First-principles data

We ran r²SCAN-D4/SMD//B3LYP-D4 with no outer waters on the aqueous equilibrium [In(NH3)3(H2O)3]³⁺ + NH3 ⇌ [In(NH3)4(H2O)2]³⁺ + H2O (remark: the same calculation in ωB97M-V/SMD missed its lab check; the method's mean absolute error on like measurements is 8.8 log units) and found that its log10 of the binding constant at 25 °C is 6.3.

We ran r²SCAN-D4/SMD//B3LYP-D4 with 12 explicit outer waters on the ligand substitution [Ga(H₃SiO₄)(H₂O)₅]²⁺ + H₃SiO₄⁻ ⇄ [Ga(H₃SiO₄)₂(H₂O)₄]⁺ + H₂O in aqueous medium (ligand, in any protonation state: silicate) (remark: the same calculation in ωB97M-V/SMD missed its lab check; the method's mean absolute error on like measurements is 1.9 log units) and found that its log10 of the binding constant at 25 °C is 4.2.

When the reaction [Sn(H₂O)₅]²⁺ + C₆H₄O₂²⁻ ⇌ [Sn(C₆H₄O₂)(H₂O)₂] + 3 H₂O in aqueous solution (ligand, in any protonation state: catecholate) is calculated with ωB97M-V/SMD//B3LYP-D4 with 12 explicit outer waters (remark: this method missed its lab check; the method's mean absolute error on like measurements is 1.8 log units), the log10 of the binding constant at 25 °C is 19.5 and the standard Gibbs energy of reaction at 25 °C is -111.1 kJ/mol.

We ran DLPNO-CCSD(T)/CBS//B3LYP-D4 plus ωB97M-V/SMD solvation with no outer waters on the displacement of 2 H₂O from [CdF₂(H₂O)₄] by F⁻ to yield [CdF₃(H₂O)₂]⁻ in water (remark: the same calculation in ωB97M-V/SMD missed its lab check; the method's mean absolute error on like measurements is 9.5 log units) and found that its log10 of the binding constant at 25 °C is 11.4.

We ran PBE0-D3(BJ)/SMD//B3LYP-D4 with 12 explicit outer waters on [Cd(H₂O)₇]²⁺ + CH₂N₅⁻ = [Cd(CH₂N₅)(H₂O)₅]⁺ + 2 H₂O (aqueous) (ligand, in any protonation state: 5-aminotetrazolate) (remark: the same calculation in ωB97M-V/SMD missed its lab check; the method's mean absolute error on like measurements is 2.2 log units) and found that its log10 of the binding constant at 25 °C is 7.0.

When the reaction [Co(H₂O)₆]²⁺ + C₃H₄N₂ ⇌ [Co(C₃H₄N₂)(H₂O)₅]²⁺ + H₂O in aqueous solution (ligand, in any protonation state: imidazole) is calculated with PBE0-D3(BJ)/SMD//B3LYP-D4 with 12 explicit outer waters (remark: the same calculation in ωB97M-V/SMD missed its lab check; the method's mean absolute error on like measurements is 2.2 log units), the log10 of the binding constant at 25 °C is 4.6.

We ran ωB97M-V/SMD//B3LYP-D4 with 12 explicit outer waters on the reaction [Co(H₂O)₆]³⁺ + C₂H₃O₂⁻ ⇌ [Co(C₂H₃O₂)(H₂O)₅]²⁺ + H₂O in aqueous solution (ligand, in any protonation state: acetate) (remark: this method missed its lab check; the method's mean absolute error on like measurements is 1.8 log units) and found that its log10 of the binding constant at 25 °C is 5.0 and its standard Gibbs energy of reaction at 25 °C is -28.4 kJ/mol.

When the formation of [Cr(C₂H₄NO₂)(H₂O)₄]²⁺ and 2 H₂O from [Cr(H₂O)₆]³⁺ and C₂H₄NO₂⁻ in aqueous solution (ligand, in any protonation state: glycinate) is calculated with PBE0-D3(BJ)/SMD//B3LYP-D4 with no outer waters (remark: the same calculation in ωB97M-V/SMD missed its lab check; the method's mean absolute error on like measurements is 8.8 log units), the log10 of the binding constant at 25 °C is 24.3.

We ran PBE0-D3(BJ)/SMD//B3LYP-D4 with 12 explicit outer waters on the reaction [Ru(H₂O)₆]³⁺ + C₆H₄N₃⁻ ⇌ [Ru(C₆H₅N₃)(OH)(H₂O)₄]²⁺ + H₂O in aqueous solution (ligand, in any protonation state: benzotriazole) (remark: the same calculation in ωB97M-V/SMD missed its lab check; the method's mean absolute error on like measurements is 2.2 log units) and found that its log10 of the binding constant at 25 °C is 14.2.

We ran PBE0-D3(BJ)/SMD//B3LYP-D4 with 12 explicit outer waters on the aqueous equilibrium [Ni(H2O)6]²⁺ + C4H4O6²⁻ ⇌ [Ni(C4H4O6)(H2O)5] + H2O (ligand, in any protonation state: L-tartrate) (remark: the same calculation in ωB97M-V/SMD missed its lab check; the method's mean absolute error on like measurements is 2.2 log units) and found that its log10 of the binding constant at 25 °C is 7.1.

We ran ωB97M-V/SMD//B3LYP-D4 with no outer waters on the aqueous equilibrium [In(H2O)6]³⁺ + C3H6NO2⁻ ⇌ [In(C3H7NO2)(OH)(H2O)4]²⁺ + H2O (ligand, in any protonation state: β-alaninate) (remark: this method missed its lab check; the method's mean absolute error on like measurements is 8.1 log units) and found that its log10 of the binding constant at 25 °C is 19.2 and its standard Gibbs energy of reaction at 25 °C is -109.7 kJ/mol.

When the aqueous ligand substitution [RhCl₄(H₂O)₂]⁻ + Cl⁻ → [RhCl₅(H₂O)]²⁻ + H₂O is calculated with DLPNO-CCSD(T)/CBS//B3LYP-D4 plus ωB97M-V/SMD solvation with no outer waters (remark: the same calculation in ωB97M-V/SMD missed its lab check; the method's mean absolute error on like measurements is 9.5 log units), the log10 of the binding constant at 25 °C is 3.6.

When the reaction [Ga(H₂O)₆]³⁺ + C₄H₅NO₄²⁻ ⇌ [Ga(C₄H₅NO₄)(H₂O)₃]⁺ + 3 H₂O in aqueous solution (ligand, in any protonation state: L-aspartate) is calculated with r²SCAN-D4/SMD//B3LYP-D4 with 12 explicit outer waters (remark: the same calculation in ωB97M-V/SMD missed its lab check; the method's mean absolute error on like measurements is 1.9 log units), the log10 of the binding constant at 25 °C is 15.0.

When the reaction [Ni(H₂O)₆]²⁺ + CO₃²⁻ ⇌ [Ni(CO₃)(H₂O)₄] + 2 H₂O in aqueous solution (ligand, in any protonation state: carbonate) is calculated with r²SCAN-D4/SMD//B3LYP-D4 with 12 explicit outer waters (remark: the same calculation in ωB97M-V/SMD missed its lab check; the method's mean absolute error on like measurements is 1.9 log units), the log10 of the binding constant at 25 °C is 9.7.

When the binding of Cl⁻ to [AuCl(H₂O)] in water to give [AuCl₂]⁻ and H₂O is calculated with DLPNO-CCSD(T)/CBS//B3LYP-D4 plus ωB97M-V/SMD solvation with no outer waters (remark: the same calculation in ωB97M-V/SMD missed its lab check; the method's mean absolute error on like measurements is 9.5 log units), the log10 of the binding constant at 25 °C is 15.4.

We ran DLPNO-CCSD(T)/CBS//B3LYP-D4 plus ωB97M-V/SMD solvation with no outer waters on the reaction [Zn(H₂O)₆]²⁺ + C₃H₄N₂ ⇌ [Zn(C₃H₄N₂)(H₂O)₅]²⁺ + H₂O in aqueous solution (ligand, in any protonation state: pyrazole) (remark: the same calculation in ωB97M-V/SMD missed its lab check; the method's mean absolute error on like measurements is 9.5 log units) and found that its log10 of the binding constant at 25 °C is 1.8.